{"compound": "Zn2Ga2O5", "space_group": "R3m", "system": "-3% biaxial strain in the (10-10) plane", "method": "MACE-MPA-0 (machine-learned potential)", "total energy per atom referenced to zero strain [meV per atom]": 12.83, "mean in-plane stress σ_∥ (positive = tensile) [GPa]": -6.002}
{"compound": "Al4CdAs4S", "space_group": "R3m, rhombohedral", "system": "-0.75% (0001) biaxial strain", "method": "PET-MAD-S 1.6 (machine-learned potential)", "total energy per atom referenced to zero strain [meV per atom]": 1.176, "mean in-plane stress σ_∥ (positive = tensile) [GPa]": -1.089}
{"compound": "CrMo3Ru2", "space_group": "R-3m", "system": "+2.4% biaxial strain in the (11-20) plane, other dimensions held", "method": "TM", "total energy per atom referenced to zero strain [meV per atom]": 29.65, "mean in-plane stress σ_∥ (positive = tensile) [GPa]": 13.14}
{"compound": "MgSbO2F", "space_group": "P21/m, monoclinic", "system": "+1% [001] uniaxial strain", "method": "DFT (LDA)", "total energy per atom referenced to zero strain [meV per atom]": 0.317, "applied uniaxial stress (σ > 0 for tension) [GPa]": 0.915}
{"compound": "AlB4N3P2", "space_group": "R3m, rhombohedral", "system": "-2% (0001) biaxial strain", "method": "GFN1-xTB (tight binding)", "total energy per atom referenced to zero strain [meV per atom]": 10.54, "mean in-plane stress σ_∥ (positive = tensile) [GPa]": -9.155}
{"compound": "β-tin", "system": "+1% [001] uniaxial strain", "method": "GFN1-xTB (tight binding)", "total energy per atom referenced to zero strain [meV per atom]": 1.882, "applied uniaxial stress (σ > 0 for tension) [GPa]": 2.883}
{"compound": "Al2GaAs3", "space_group": "P3m1, trigonal", "system": "+0.8% (11-20) biaxial strain", "method": "GFN1-xTB (tight binding)", "total energy per atom referenced to zero strain [meV per atom]": 1.043, "mean in-plane stress σ_∥ (positive = tensile) [GPa]": 0.928}
{"compound": "tetragonal perovskite strontium hafnate", "system": "+3% (001) biaxial strain", "method": "DFT-PBEsol", "total energy per atom referenced to zero strain [meV per atom]": 22.26, "mean in-plane stress σ_∥ (positive = tensile) [GPa]": 8.437}
{"compound": "InKRb2Br4", "space_group": "P2/m, monoclinic", "system": "+1% [001] uniaxial strain", "method": "DFT (r2SCAN)", "total energy per atom referenced to zero strain [meV per atom]": 0.154, "applied uniaxial stress (σ > 0 for tension) [GPa]": 0.129}
{"compound": "InSc2YN4", "space_group": "Pmm2, orthorhombic", "system": "+2% (010) biaxial strain", "method": "optPBE-vdW", "total energy per atom referenced to zero strain [meV per atom]": 9.757, "mean in-plane stress σ_∥ (positive = tensile) [GPa]": 5.859}
{"compound": "Ti2Na2RbCsO6", "space_group": "Amm2, orthorhombic", "system": "+3.6% strain along the [100] axis, no transverse cell relaxation", "method": "DFT-PBEsol", "total energy per atom referenced to zero strain [meV per atom]": 12.48, "applied uniaxial stress (σ > 0 for tension) [GPa]": 7.106}
{"compound": "RhMn3", "space_group": "Pm-3m, cubic", "system": "under biaxial strain of +2.25% in the (001) plane, other dimensions fixed", "method": "MACE-MPA-0 (machine-learned potential)", "total energy per atom referenced to zero strain [meV per atom]": 8.566, "mean in-plane stress σ_∥ (positive = tensile) [GPa]": 4.511}
{"compound": "Sc2ZrIn", "space_group": "P4/mmm", "system": "-2% biaxial strain in the (001) plane", "method": "PET-OMAD-S (machine-learned potential)", "remark": "doubtful: it relaxed to a cell whose proportions differ from the given one's by over 8%", "total energy per atom referenced to zero strain [meV per atom]": 1.616, "mean in-plane stress σ_∥ (positive = tensile) [GPa]": -0.727}
{"compound": "CsH2N", "space_group": "Cm", "system": "+2% biaxial strain in the (100) plane", "method": "DFT (LDA)", "total energy per atom referenced to zero strain [meV per atom]": 0.985, "mean in-plane stress σ_∥ (positive = tensile) [GPa]": 0.473}
{"compound": "tetragonal BaO2", "space_group": "I4/mmm", "system": "+0.75% uniaxial strain along [001]", "method": "DFT (r2SCAN)", "total energy per atom referenced to zero strain [meV per atom]": 0.361, "applied uniaxial stress (σ > 0 for tension) [GPa]": 0.914}
{"compound": "HgAg2Br2I2", "space_group": "P1, triclinic", "system": "-0.75% (010) biaxial strain", "method": "DFT (r2SCAN)", "total energy per atom referenced to zero strain [meV per atom]": 0.195, "mean in-plane stress σ_∥ (positive = tensile) [GPa]": -0.112}
{"compound": "Sr5Se4Te", "space_group": "Immm", "system": "+3.6% uniaxial strain along [001], other dimensions held", "method": "BEEF-vdW", "total energy per atom referenced to zero strain [meV per atom]": 8.455, "applied uniaxial stress (σ > 0 for tension) [GPa]": 2.250}
{"compound": "CdSiPBi", "space_group": "I212121, orthorhombic", "system": "-1.2% [010] uniaxial strain", "method": "DFT-PBEsol", "total energy per atom referenced to zero strain [meV per atom]": 0.555, "applied uniaxial stress (σ > 0 for tension) [GPa]": -0.561}
{"compound": "Cu2AlBSe4", "space_group": "I-4", "system": "-1.5% uniaxial strain along [001]", "method": "DFT-PBEsol", "total energy per atom referenced to zero strain [meV per atom]": 0.904, "applied uniaxial stress (σ > 0 for tension) [GPa]": -1.006}
{"compound": "ScAlN2", "space_group": "C2/m, monoclinic", "system": "under biaxial strain of +3% in the (100) plane, other dimensions fixed", "method": "DFT (r2SCAN)", "total energy per atom referenced to zero strain [meV per atom]": 30.91, "mean in-plane stress σ_∥ (positive = tensile) [GPa]": 15.39}
{"compound": "ZnMnLa6N2", "space_group": "I4/mmm, tetragonal", "system": "-2.4% (110) biaxial strain", "method": "hybrid DFT (HSE06)", "remark": "doubtful", "total energy per atom referenced to zero strain [meV per atom]": 8.557, "mean in-plane stress σ_∥ (positive = tensile) [GPa]": -2.269}
{"compound": "CsSbCl6", "space_group": "R-3", "system": "-2.4% biaxial strain in the (0001) plane", "method": "r2SCAN+D3(BJ)-ATM", "total energy per atom referenced to zero strain [meV per atom]": 3.398, "mean in-plane stress σ_∥ (positive = tensile) [GPa]": -0.848}
{"compound": "AlB2-type zirconium diboride", "system": "-0.5% (10-10) biaxial strain", "method": "MACE-MPA-0 (machine-learned potential)", "total energy per atom referenced to zero strain [meV per atom]": 0.963, "mean in-plane stress σ_∥ (positive = tensile) [GPa]": -2.975}
{"compound": "TlSbF4", "space_group": "C2, monoclinic", "system": "+1% (001) biaxial strain", "method": "MACE-MPA-0 (machine-learned potential)", "total energy per atom referenced to zero strain [meV per atom]": 0.216, "mean in-plane stress σ_∥ (positive = tensile) [GPa]": 0.148}
{"compound": "PbLaSbO6", "space_group": "P312, trigonal", "system": "+1% (11-20) biaxial strain", "method": "PET-MAD-S 1.6 (machine-learned potential)", "total energy per atom referenced to zero strain [meV per atom]": 1.569, "mean in-plane stress σ_∥ (positive = tensile) [GPa]": 1.655}
{"compound": "α-lithium oxide", "system": "under biaxial strain of -4.5% in the (110) plane, other dimensions fixed", "method": "DFT (LDA)", "total energy per atom referenced to zero strain [meV per atom]": 25.61, "mean in-plane stress σ_∥ (positive = tensile) [GPa]": -13.31}
{"compound": "SnSi3", "space_group": "R3m, rhombohedral", "system": "+0.8% (0001) biaxial strain", "method": "DFT-PBEsol", "total energy per atom referenced to zero strain [meV per atom]": 1.426, "mean in-plane stress σ_∥ (positive = tensile) [GPa]": 1.303}
{"compound": "Ag2CaBaAs2", "space_group": "P-3m1, trigonal", "system": "+2% (11-20) biaxial strain", "method": "DFT (r2SCAN)", "total energy per atom referenced to zero strain [meV per atom]": 6.205, "mean in-plane stress σ_∥ (positive = tensile) [GPa]": 1.917}
{"compound": "MoGeO2", "space_group": "R-3m, rhombohedral", "system": "-3% [11-20] uniaxial strain", "method": "DFT-PBEsol", "remark": "doubtful", "total energy per atom referenced to zero strain [meV per atom]": 7.691}
{"compound": "RbK3Na2As2", "space_group": "P3m1", "system": "-3% uniaxial strain along [11-20]", "method": "vdW-DF-cx", "total energy per atom referenced to zero strain [meV per atom]": 2.840, "applied uniaxial stress (σ > 0 for tension) [GPa]": -0.942}
{"compound": "ZnBa2H6", "space_group": "P-3m1, trigonal", "system": "+2.4% (0001) biaxial strain", "method": "PBEsol+D3(BJ)", "total energy per atom referenced to zero strain [meV per atom]": 5.005, "mean in-plane stress σ_∥ (positive = tensile) [GPa]": 2.760}
{"compound": "B3N2As", "space_group": "I-4m2, tetragonal", "system": "-3.6% [001] uniaxial strain", "method": "DFT-PBEsol", "total energy per atom referenced to zero strain [meV per atom]": 15.25, "applied uniaxial stress (σ > 0 for tension) [GPa]": -16.27}